Calculated properties

HISS predicts that a regular C-C bond with an added N atom near the SiO$_2$/polar-face 4H-SiC interface (model 4) (1.1 Å into the 4H-SiC from its (0001) silicon-face interface with SiO$_2$ (interface 1)) (remark: one site in one model; one charge is only metastable; the passivant doesn't stay bonded at the defect; the defect moves or rebonds away from this site; includes a wider rearrangement of the stack; the same calculation in HSE06 missed its lab check) has a transition level above valence band of 4H-SiC (+2/+1) of -0.15 eV.
rev-vdW-DF2 predicts that decomposition of adsorbed CH$_3$NH$_2$ to adsorbed CH$_3$ and adsorbed NH$_2$ on Al/Ru-terminated RuAl(110) has a C-N distance in the transition state (breaking bond) of 1.94 Å, a magnitude of the transition state's imaginary frequency (rigid slab) of 663 cm-1, a net Bader charge on the adsorbate in the transition state of -0.34 e and a zero-point correction to the forward barrier of -0.18 eV.
LC-ωPBE-D3(BJ)/SMD//B3LYP-D4 gives Si–O bond cleavage in SiF$_3$-OZr(OH)$_3$ (zirconium silicate cluster model) by H$_3$PO$_4$ in aqueous solution (extra explicit waters: 3, etchant: 1 M, mechanism: associative) (remark: this method missed its lab check; the change with temperature is unreliable; rough, as its top isn't a saddle; the metal has fewer neighbors than in many solids, so may react far more easily than its film; the metal may hold too few waters; forms with a further bridge, which can be much lower, were left out) a log10 of the Eyring rate per bond in s⁻¹ (80 °C, 1 mol/L of etchant) of 3.5 and a log10 of the Eyring rate per bond in s⁻¹ (160 °C, 1 mol/L of etchant) of 5.4.
rev-vdW-DF2 gives an ordered monolayer of the carboxylic acid C5H10O2 (R-COOH → RCOO* + ½ H2, R = butyl) on adsorbate-free Ir(111) surface (molecules packed at 4.49 per nm², 2 to a cell) (remark: this kind of calculation missed its lab check; such changes were mostly too negative) a change in work function on coating of -2.13 eV.
PBEsol ΔSCF on r²SCAN+rVV10 geometries gives a C atom (in C5HF6O2; bonded to H and 2 C) of reacted hexafluoroacetylacetone (enol) (split into C5HF6O2 (on Hf and O) and H (on O)) on bare (001) surface of monoclinic HfO$_2$ (coverage = 0.95/nm2) (remark: not checked against measurements; the surface is metastable, as it has a lower form; other products may be lower) a core-level C 1s binding-energy shift (relative to C bonded to H and 2 C in gaseous Hhfac) of -2.20 eV.
rev-vdW-DF2 gives the reaction Si2H6* → SiH3SiH2* + H* on Si-terminated tetragonal MoSi2(112) precovered with 3.6 (Cp) per nm² (1.65 nm² cell) (remark: the layer rearranges into a higher form than its reference, and a lower one may exist; the search may have missed a lower arrangement of the layer) a Si-H distance in the transition state (breaking bond) of 1.72 Å, a magnitude of the transition state's imaginary frequency (rigid slab) of 125 cm-1, a net Bader charge on the adsorbate in the transition state of -0.28 e and a zero-point correction to the forward barrier of -0.09 eV.
RPBE on rescaled r²SCAN geometries gives a suspended 1.02 nm diameter [110]-oriented nanowire of TaN [Fm$\bar{3}$m, cubic] (24 atoms per unit cell, composition Ta$_{12}$N$_{12}$, T = 300 K, transport along the wire axis) (remark: not checked against measurements) a ballistic conductance of 4.67 G₀, a ballistic conductance per cross-sectional area of 0.433 ×10¹⁵ S/m², a ratio to the bulk's ballistic conductance per area of 0.268, a ratio to the bulk's conductivity (at the same constant relaxation time) of 0.163 and a share of the ballistic conductance in the majority spin channel of 57 %.
a mean-field microkinetic model on optB88-vdW//rev-vdW-DF2 (worse than guessing on published processes) gives thermal ALD of Mo on Mo(111) using MoO$_2$Cl$_2$ and CH$_3$OH (doses: 10 Pa for 2 s then 100 Pa for 10 s, with 5 s purges) (remark: this model missed its lab check; no growth of Mo, with solid MoO2 favoured; that may be false, as this functional puts deposition too far uphill) a net Mo growth per cycle (200 °C) of 0.061 atoms/nm².
LC-ωPBE-D3(BJ)/SMD//B3LYP-D4 gives the aqueous cleavage of the Zn-O bond of Zn(OH)(H2O)2-OZn(OH)(H2O)2 (a cluster model of an oxide of In, Ga, Zn or Sn, such as IGZO or ITO) by HF2⁻ with NH4⁺ (1 M preassembled etchant plus 3 more explicit water molecules, initial binding of the incoming ligand at the metal, not the lowest channel identified) (remark: this method missed its lab check; the metal has fewer neighbors than in many solids, so may react far more easily than its film; the metal may hold too few waters; ωB97M-V's barriers on metals are below measured ones; forms with a further bridge, which can be much lower, were left out) a Gibbs energy barrier at 25 °C (largest rise from the reactants or any minimum reached first) of 72.0 kJ/mol.
optB88-vdW on rev-vdW-DF2 geometries gives an ordered monolayer of the carboxylic acid C9H18O2 (R-COOH → RCOO* + H*, R = octyl, H* on a surface anion) on bare (110) surface of RuO$_2$ (molecules packed at 5.1 per nm², 2 to a cell) (remark: not checked against measurements; r2SCAN+rVV10's magnetism here may be an artefact; noisy by about 0.05 eV) a work function of the uncoated surface of 5.75 eV.
PBEsol on HSE06 geometries gives a pair made of aluminum at the silicon position and phosphorus at the silicon position in hafnon (HfSiO$_4$) (charge +1, spin 1/2, about Cs symmetry, nucleus: P with 4 O at 1.54 Å, part of the defect, 5.23 Å from the atom with the most spin) (remark: the isotropic part lacks core polarization; in a test radical the isotropic part was over 25% off the all-electron value) an isotropic ³¹P hyperfine coupling a of -0.69 MHz and an axial ³¹P hyperfine coupling b (A∥ = a + 2b) of 0.16 MHz.
r²SCAN+rVV10 predicts that a free-standing rutile (P42/mnm) SnO$_2$(110) slab with 4 cation layers (2×1 cell of area 43 Å², 2 O added to each side in a peroxo configuration) (remark: not checked against measurements) has a mean cation Bader charge in cation layer 1 (counted from the surface, mean of both faces) of 2.51 e and a mean cation Bader charge in cation layer 2 (counted from the surface, mean of both faces) of 2.60 e.
r²SCAN on HSE06 geometries gives a pair made of aluminum at the hafnium position and yttrium at the zirconium position in ordered Hf$_{0.5}$Zr$_{0.5}$O$_2$ [Pc, monoclinic] (polar orthorhombic phase, Hf and Zr in alternate (001) planes, charge -1, spin 1/2, about C1 symmetry, nucleus: Zr with 7 O at 2.00 to 2.31 Å, 3.2 Å from the atom with the most spin) (remark: this charge is never the stable one; the isotropic part lacks core polarization; in a test radical the isotropic part was over 25% off the all-electron value) an axial ⁹¹Zr hyperfine coupling b (A∥ = a + 2b) of -0.12 MHz.
r²SCAN+rVV10 gives the reaction O-BMe2* + O3 → O-BMe(OOOMe)* (oxidant's insertion; following O-H* + BMe3 → O-BMe2* + CH4; the grafted B is bonded to one O of the surface) on alpha-cristobalite SiO$_2$ (101) surface, single silanol coverage 4.9 /nm² (1.63 nm² supercell) (remark: other bonds change too) a zero-point correction to the activation barrier (from the adsorbed state) of 0.00 eV, a zero-point correction to the transition-state energy (relative to the separated reactants) of 0.02 eV and a zero-point correction to the reaction energy (from the separated reactants to the product) of 0.18 eV.
r²SCAN on HSE06 geometries predicts that strontium at the aluminum position in wurtzite AlN (charge +2, spin 3/2, about Cs symmetry, nucleus: Al with 4 N at 1.87 to 1.92 Å, 1.92 Å from the atom with the most spin) (remark: the ground state is unsure) has a quadrupole coupling eQVzz/h of ²⁷Al of 7.10 MHz and a net spin on the atom (in its Voronoi cell) of -0.005 electrons.
r2SCAN meta-GGA predicts that a pair made of magnesium at the copper position and sodium at the copper position in Cu$_2$O [Pn$\bar{3}$m, cubic] (in the q = +1 charge state) (remark: such values missed their lab check, which had only other elements) has an initial-state Cu 2p binding-energy shift from the perfect crystal (mean over 2 atoms 5.3 Å from the defect's centre) of 0.51 eV, an initial-state Cu 2p binding-energy shift from the perfect crystal (mean over 2 atoms 5.8 Å from the defect's centre) of 0.54 eV and an initial-state Cu 2p binding-energy shift from the perfect crystal (one atom 6.5 Å from the defect's centre) of 0.73 eV.
PW6B95-D3(BJ)//ωB97X-D3(BJ) gives the reactant complex of the gas-phase abstraction ScCp2Cl + GeH3 → ScCp2 + GeH3Cl (spin multiplicity 2) (remark: not checked against measurements) an enthalpy at 298 K relative to the separated reactants of -43.4 kJ/mol.
RPBE//r²SCAN+rVV10 gives the reaction GeH2(g) + Cl* → GeH2Cl* (insertion in a surface bond) at a surface Si atom on Cl-passivated Si(111) (cell area 1.15 nm²) (remark: not checked against measurements) an adsorption energy before reaction (negative if bound) of 0.06 eV and a reaction energy (from the separated reactants to the product) of -1.07 eV.
HSE06 hybrid DFT gives a pair made of magnesium at the gallium position and a phosphorus vacancy defect in zinc-blende GaP [F$\bar{4}$3m, cubic] (charge -3, spin 1/2, about Cs symmetry, nucleus: P with 4 Ga at 2.36 to 2.38 Å, 6.27 Å from the atom with the most spin, mean of 2 alike) (remark: the isotropic part lacks core polarization) an isotropic ³¹P hyperfine coupling a of 39.6 MHz and an axial ³¹P hyperfine coupling b (A∥ = a + 2b) of 6.54 MHz.
r2SCAN meta-GGA predicts that W on Au's site in Au [Fm-3m] has a Bader charge of W of 1.19 e, a magnetic moment of W of 1.60 μB, a relaxation volume of -0.5 Å³ and a shortest W-Au distance of 2.87 Å.
r²SCAN+rVV10 gives a shorted capacitor of wurtzite AlN (0001) between RuAl(110) electrodes (8 cation planes thick, CsCl-type RuAl strained to fit the film, abrupt single-domain model, polarized from bottom to top, with one N vacancy in the outermost layer at the top interface, one per 83 Å², neutral cell, planes counted from the interface that the polarization points away from) (remark: not checked against measurements; the electrode is strained by up to 6.2%; an electrode reconstructed) an out-of-plane polar cation-anion offset in cation plane 7 of 0.57 Å and an out-of-plane polar cation-anion offset in cation plane 8 of 0.72 Å.
RPBE on r²SCAN geometries predicts that Bi migration by the vacancy mechanism in Os [P63/mmc] (on Os's site, paired with a vacancy of Os) (remark: the same calculation in r2SCAN missed its lab check on differences between solutes) has an activation energy of diffusion with equilibrium vacancies of 5.13 eV and an activation energy of diffusion at a fixed vacancy concentration of 2.06 eV.
r2SCAN meta-GGA gives indium diffusion by exchange with a vacancy in Ti$_2$N [P4$_2$/mnm, tetragonal] (replacing titanium, with a titanium-site vacancy as its partner) (remark: this method missed its lab check) an activation energy of diffusion at a fixed vacancy concentration of 1.33 eV.
rev-vdW-DF2 predicts that adsorbed SiH$_3$SiHSiH$_3$ on dmap-precovered (1.9 nm⁻²) Ni/Si-terminated NiSi(111) (1.54 nm² cell, dmap: 1-dimethylamino-2-propoxide) (remark: this method missed its lab check on clean surfaces; the layer has a lower arrangement that the search missed) has a formation energy (against SiH4(g) and H2(g)) of -0.82 eV.